DFT results

At the transition-state theory with Eckart tunneling on PBE0-D3(BJ)//ωB97X-D3(BJ) level, the gas-phase addition MoO2F2 + SiH4 → MoO(SiH3)(OH)F2 (remark: not checked against measurements; may be far slower at low pressure) shows a log₁₀ of the second-order rate constant (cm³ molecule⁻¹ s⁻¹) in the infinite-pressure limit at 100 °C of -33.4, a log₁₀ of the second-order rate constant (cm³ molecule⁻¹ s⁻¹) in the infinite-pressure limit at 200 °C of -29.2, a log₁₀ of the second-order rate constant (cm³ molecule⁻¹ s⁻¹) in the infinite-pressure limit at 300 °C of -26.4 and a log₁₀ of the second-order rate constant (cm³ molecule⁻¹ s⁻¹) in the infinite-pressure limit at 400 °C of -24.3.